With optB86b-vdW on r2SCAN geometries, we obtain for vacancy-mediated Co diffusion in NbSi₂ (niobium silicide) (P6₂22) (at a Nb lattice site with a paired Nb vacancy, rich limits bounded by the pure elements or by spontaneously forming vacancies, no competing compounds included) (remark: the same calculation in r2SCAN missed its lab check; an upper bound; diffusion in real samples may be far faster) an activation energy of diffusion with equilibrium vacancies, Nb-rich of 7.90 eV and an activation energy of diffusion with equilibrium vacancies, Si-rich of 6.31 eV.
Calculations on V migration by the vacancy mechanism in WC (P-6m2) (on W's site, paired with a vacancy of W, rich limits set by the pure elements or spontaneous vacancies, ignoring other compounds) with PBEsol on r2SCAN geometries (remark: the same calculation in r2SCAN missed its lab check; diffusion in real samples may be far faster) yield an activation energy of diffusion with equilibrium vacancies, W-rich of 10.42 eV and an activation energy of diffusion with equilibrium vacancies, C-rich of 9.93 eV.
With optB86b-vdW on r2SCAN geometries, we obtain for vacancy-mediated Be diffusion in Ta₂N (tantalum nitride) (P-31m) (at a Ta lattice site with a paired Ta vacancy, rich limits bounded by the pure elements or by spontaneously forming vacancies, no competing compounds included) (remark: the same calculation in r2SCAN missed its lab check; diffusion in real samples may be far faster) an activation energy of diffusion with equilibrium vacancies, Ta-rich of 5.46 eV and an activation energy of diffusion with equilibrium vacancies, N-rich of 3.92 eV.
Calculations on vacancy-mediated Bi diffusion in Nb₂N (niobium nitride) (P-31m) (at a Nb lattice site with a paired Nb vacancy, rich limits bounded by the pure elements or by spontaneously forming vacancies, no competing compounds included) with optB86b-vdW on r2SCAN geometries (remark: the same calculation in r2SCAN missed its lab check; diffusion in real samples may be far faster) yield an activation energy of diffusion with equilibrium vacancies, Nb-rich of 5.59 eV and an activation energy of diffusion with equilibrium vacancies, N-rich of 4.01 eV.
Calculations on Rh migration by the vacancy mechanism in Ni2Al3 (P-3m1) (on Ni's site, paired with a vacancy of Ni, rich limits set by the pure elements or spontaneous vacancies, ignoring other compounds) with PBEsol on r2SCAN geometries (remark: the same calculation in r2SCAN missed its lab check; diffusion in real samples may be far faster) yield an activation energy of diffusion with equilibrium vacancies, Ni-rich of 4.67 eV and an activation energy of diffusion with equilibrium vacancies, Al-rich of 3.12 eV.
With r2SCAN, we obtain for vacancy-mediated La diffusion in HfB₂ (hafnium boride) (P6/mmm) (at a Hf lattice site with a paired Hf vacancy, rich limits bounded by the pure elements or by spontaneously forming vacancies, no competing compounds included) (remark: this method missed its lab check; may not be converged with the cell's size; diffusion in real samples may be far faster) an activation energy of diffusion with equilibrium vacancies, Hf-rich of 10.96 eV and an activation energy of diffusion with equilibrium vacancies, B-rich of 7.75 eV.
Calculations on vacancy-mediated Zr diffusion in HfC (hafnium carbide) (Fm-3m) (at a Hf lattice site with a paired Hf vacancy, rich limits bounded by the pure elements or by spontaneously forming vacancies, no competing compounds included) with optB86b-vdW on r2SCAN geometries (remark: the same calculation in r2SCAN missed its lab check; a lower path may be missing; diffusion in real samples may be far faster) yield an activation energy of diffusion with equilibrium vacancies, Hf-rich of 13.12 eV and an activation energy of diffusion with equilibrium vacancies, C-rich of 11.70 eV.
With r2SCAN, we obtain for Au migration by the vacancy mechanism in ScAl (Pm-3m) (on Sc's site, paired with a vacancy of Sc, rich limits set by the pure elements or spontaneous vacancies, ignoring other compounds) (remark: this method missed its lab check; the whole cell distorts, so it may depend on the cell's size; an upper bound; diffusion in real samples may be far faster) an activation energy of diffusion with equilibrium vacancies, Sc-rich of 2.36 eV and an activation energy of diffusion with equilibrium vacancies, Al-rich of 1.38 eV.
With RPBE on r2SCAN geometries, we obtain for vacancy-mediated Ga diffusion in TaSi₂ (tantalum silicide) (P6₂22) (at a Si lattice site with a paired Si vacancy, rich limits bounded by the pure elements or by spontaneously forming vacancies, no competing compounds included) (remark: the same calculation in r2SCAN missed its lab check; diffusion in real samples may be far faster) an activation energy of diffusion with equilibrium vacancies, Ta-rich of 1.87 eV and an activation energy of diffusion with equilibrium vacancies, Si-rich of 2.53 eV.
With optB86b-vdW on r2SCAN geometries, we obtain for vacancy-mediated Mg diffusion in Ti₂AlC (titanium aluminum carbide) (P6₃/mmc) (substitutional on the Al site, paired with V_Al) (remark: the same calculation in r2SCAN missed its lab check; diffusion in real samples may be far faster) a diffusion activation energy at the equilibrium vacancy concentration, bulk Al reference of 3.79 eV.
With PBEsol on r2SCAN geometries, we obtain for Au migration by the vacancy mechanism in Ru2Al3 (I4/mmm) (starting from Au on Al's site and a vacancy of Al, whose lowest pair has Au moved to Ru's site, rich limits set by the pure elements or spontaneous vacancies, ignoring other compounds) (remark: the same calculation in r2SCAN missed its lab check; an upper bound; diffusion in real samples may be far faster) an activation energy of diffusion with equilibrium vacancies, Ru-rich of 2.81 eV and an activation energy of diffusion with equilibrium vacancies, Al-rich of 3.92 eV.
Calculations on vacancy-mediated Sc diffusion in TiSi₂ (titanium silicide) (Cmcm) (substituting for Ti, with an Ti vacancy partner, cell setting a < c < b, rich conditions bounded by the elemental phases or by spontaneous vacancy formation, other compounds neglected) with RPBE on r2SCAN geometries (remark: the same calculation in r2SCAN missed its lab check; an upper bound; diffusion in real samples may be far faster) yield an activation energy of diffusion with equilibrium vacancies, Ti-rich of 7.16 eV and an activation energy of diffusion with equilibrium vacancies, Si-rich of 5.78 eV.
Calculations on vacancy-mediated Na diffusion in RuSi (ruthenium silicide) (Pm-3m) (at a Si lattice site with a paired Si vacancy, rich limits bounded by the pure elements or by spontaneously forming vacancies, no competing compounds included) with optB86b-vdW on r2SCAN geometries (remark: the same calculation in r2SCAN missed its lab check; may not be converged with the cell's size; diffusion in real samples may be far faster) yield an activation energy of diffusion with equilibrium vacancies, Ru-rich of 2.50 eV and an activation energy of diffusion with equilibrium vacancies, Si-rich of 3.10 eV.
Calculations on Ta migration by the vacancy mechanism in RuAl (Pm-3m) (starting from Ta on Ru's site and a vacancy of Ru, whose lowest pair has Ta moved to Al's site, rich limits set by the pure elements or spontaneous vacancies, ignoring other compounds) with RPBE on r2SCAN geometries (remark: the same calculation in r2SCAN missed its lab check; an upper bound; diffusion in real samples may be far faster) yield an activation energy of diffusion with equilibrium vacancies, Ru-rich of 3.53 eV and an activation energy of diffusion with equilibrium vacancies, Al-rich of 2.26 eV.
With optB86b-vdW on r2SCAN geometries, we obtain for Pd migration by the vacancy mechanism in AuAl2 (Fm-3m) (on Al's site, paired with a vacancy of Al, rich limits set by the pure elements or spontaneous vacancies, ignoring other compounds) (remark: the same calculation in r2SCAN missed its lab check; diffusion in real samples may be far faster) an activation energy of diffusion with equilibrium vacancies, Au-rich of 1.85 eV and an activation energy of diffusion with equilibrium vacancies, Al-rich of 2.51 eV.
Calculations on vacancy-mediated Mg diffusion in TaN (tantalum nitride) (P-62m) (at a Ta lattice site with a paired Ta vacancy, rich limits bounded by the pure elements or by spontaneously forming vacancies, no competing compounds included) with r2SCAN (remark: this method missed its lab check; may not be converged with the cell's size; diffusion in real samples may be far faster) yield an activation energy of diffusion with equilibrium vacancies, Ta-rich of 7.22 eV and an activation energy of diffusion with equilibrium vacancies, N-rich of 4.52 eV.
With PBEsol on r2SCAN geometries, we obtain for Be migration by the vacancy mechanism in Mo (Im-3m) (on Mo's site, paired with a vacancy of Mo) (remark: the same calculation in r2SCAN missed its lab check on differences between solutes) an activation energy for diffusion including vacancy formation, thermal equilibrium vacancies of 4.21 eV and a diffusion activation energy at constant vacancy concentration of 1.23 eV.
Calculations on vacancy-mediated Cr diffusion in Ni₂Si (nickel silicide) (Pnma) (Ni-substitutional, in a pair with V_Ni, axes chosen so that c > a > b, rich limits at Δμ_i = 0 or zero vacancy formation energy, whichever is reached first, without other compounds) with RPBE on r2SCAN geometries (remark: the same calculation in r2SCAN missed its lab check; diffusion in real samples may be far faster) yield an activation energy of diffusion with equilibrium vacancies, Ni-rich of 2.40 eV and an activation energy of diffusion with equilibrium vacancies, Si-rich of 1.63 eV.
With r2SCAN, we obtain for vacancy-mediated Cr diffusion in intermetallic RhAl (Pm-3m) (at an Al lattice site with a paired Al vacancy, rich limits bounded by the pure elements or by spontaneously forming vacancies, no competing compounds included) (remark: this method missed its lab check; diffusion in real samples may be far faster) an activation energy of diffusion with equilibrium vacancies, Rh-rich of 3.01 eV and an activation energy of diffusion with equilibrium vacancies, Al-rich of 4.79 eV.
Calculations on vacancy-mediated Pd diffusion in MoP (molybdenum phosphide) (P-6m2) (at a Mo lattice site with a paired Mo vacancy, rich limits bounded by the pure elements or by spontaneously forming vacancies, no competing compounds included) with RPBE on r2SCAN geometries (remark: the same calculation in r2SCAN missed its lab check; a structure wasn't relaxed in its final electronic state; an upper bound; diffusion in real samples may be far faster) yield an activation energy of diffusion with equilibrium vacancies, Mo-rich of 5.60 eV and an activation energy of diffusion with equilibrium vacancies, P-rich of 4.35 eV.
Calculations on vacancy-mediated In diffusion in Zr (P6₃/mmc) (substitutional on the Zr site, paired with V_Zr) with PBEsol on r2SCAN geometries (remark: the same calculation in r2SCAN missed its lab check on differences between solutes) yield an activation energy for diffusion including vacancy formation, thermal equilibrium vacancies of 2.94 eV and a diffusion activation energy at constant vacancy concentration of 0.76 eV.
Calculations on vacancy-mediated Ta diffusion in NbN (niobium nitride) (P-6m2) (at a Nb lattice site with a paired Nb vacancy, rich limits bounded by the pure elements or by spontaneously forming vacancies, no competing compounds included) with r2SCAN (remark: this method missed its lab check; diffusion in real samples may be far faster) yield an activation energy of diffusion with equilibrium vacancies, Nb-rich of 6.84 eV and an activation energy of diffusion with equilibrium vacancies, N-rich of 4.19 eV.
Calculations on vacancy-mediated La diffusion in VN (vanadium nitride) (P-6m2) (substitutional on the V site, paired with a V vacancy, chemical potentials limited by the elemental phases or spontaneous vacancy formation, competing compounds neglected) with optB86b-vdW on r2SCAN geometries (remark: the same calculation in r2SCAN missed its lab check; a structure wasn't relaxed in its final electronic state; diffusion in real samples may be far faster) yield an activation energy of diffusion with equilibrium vacancies, V-rich of 5.96 eV and an activation energy of diffusion with equilibrium vacancies, N-rich of 3.23 eV.
Calculations on vacancy-mediated Na diffusion in intermetallic OsAl (Pm-3m) (at an Os lattice site with a paired Os vacancy, rich limits bounded by the pure elements or by spontaneously forming vacancies, no competing compounds included) with PBEsol on r2SCAN geometries (remark: the same calculation in r2SCAN missed its lab check; an upper bound; diffusion in real samples may be far faster) yield an activation energy of diffusion with equilibrium vacancies, Os-rich of 4.06 eV and an activation energy of diffusion with equilibrium vacancies, Al-rich of 3.36 eV.
With PBEsol on r2SCAN geometries, we obtain for Ta migration by the vacancy mechanism in Pd2Si (P-62m) (on Pd's site, paired with a vacancy of Pd, rich limits set by the pure elements or spontaneous vacancies, ignoring other compounds) (remark: the same calculation in r2SCAN missed its lab check; diffusion in real samples may be far faster) an activation energy of diffusion with equilibrium vacancies, Pd-rich of 3.34 eV and an activation energy of diffusion with equilibrium vacancies, Si-rich of 2.19 eV.
Calculations on vacancy-mediated Hf diffusion in intermetallic Al₃Sc (Pm-3m) (starting pair Hf_Al–V_Al, lowest pair with Hf at Sc's site, elemental or spontaneous-vacancy rich limits, no competing compounds) with r2SCAN (remark: this method missed its lab check; an upper bound; diffusion in real samples may be far faster) yield an activation energy of diffusion with equilibrium vacancies, Al-rich of 2.62 eV and an activation energy of diffusion with equilibrium vacancies, Sc-rich of 1.96 eV.
With PBEsol on r2SCAN geometries, we obtain for vacancy-mediated Sn diffusion in MoC (molybdenum carbide) (P-6m2) (at a Mo lattice site with a paired Mo vacancy, rich limits bounded by the pure elements or by spontaneously forming vacancies, no competing compounds included) (remark: the same calculation in r2SCAN missed its lab check; diffusion in real samples may be far faster) an activation energy of diffusion with equilibrium vacancies, Mo-rich of 9.08 eV and an activation energy of diffusion with equilibrium vacancies, C-rich of 8.63 eV.
With optB86b-vdW on r2SCAN geometries, we obtain for vacancy-mediated Nb diffusion in intermetallic Mo₃Al (Pm-3n) (at a Mo lattice site with a paired Mo vacancy, rich limits bounded by the pure elements or by spontaneously forming vacancies, no competing compounds included) (remark: the same calculation in r2SCAN missed its lab check; an upper bound; diffusion in real samples may be far faster) an activation energy of diffusion with equilibrium vacancies, Mo-rich of 6.51 eV and an activation energy of diffusion with equilibrium vacancies, Al-rich of 6.21 eV.
With optB86b-vdW on r2SCAN geometries, we obtain for vacancy-mediated Cr diffusion in ZrB₂ (zirconium boride) (P6/mmm) (at a Zr lattice site with a paired Zr vacancy, rich limits bounded by the pure elements or by spontaneously forming vacancies, no competing compounds included) (remark: the same calculation in r2SCAN missed its lab check; may not be converged with the cell's size; diffusion in real samples may be far faster) an activation energy of diffusion with equilibrium vacancies, Zr-rich of 10.26 eV and an activation energy of diffusion with equilibrium vacancies, B-rich of 7.10 eV.
Calculations on vacancy-mediated Be diffusion in MoSi₂ (molybdenum silicide) (I4/mmm) (at a Si lattice site with a paired Si vacancy, rich limits bounded by the pure elements or by spontaneously forming vacancies, no competing compounds included) with optB86b-vdW on r2SCAN geometries (remark: the same calculation in r2SCAN missed its lab check; may not be converged with the cell's size; diffusion in real samples may be far faster) yield an activation energy of diffusion with equilibrium vacancies, Mo-rich of 2.55 eV and an activation energy of diffusion with equilibrium vacancies, Si-rich of 3.24 eV.
With PBEsol on r2SCAN geometries, we obtain for Hf migration by the vacancy mechanism in RuTi (Pm-3m) (on Ti's site, paired with a vacancy of Ti, rich limits set by the pure elements or spontaneous vacancies, ignoring other compounds) (remark: the same calculation in r2SCAN missed its lab check; diffusion in real samples may be far faster) an activation energy of diffusion with equilibrium vacancies, Ru-rich of 4.81 eV and an activation energy of diffusion with equilibrium vacancies, Ti-rich of 6.32 eV.
With RPBE on r2SCAN geometries, we obtain for vacancy-mediated Cd diffusion in Ti₂AlN (titanium aluminum nitride) (P6₃/mmc) (substitutional on the Al site, paired with V_Al) (remark: the same calculation in r2SCAN missed its lab check; diffusion in real samples may be far faster) a diffusion activation energy at the equilibrium vacancy concentration, bulk Al reference of 3.58 eV.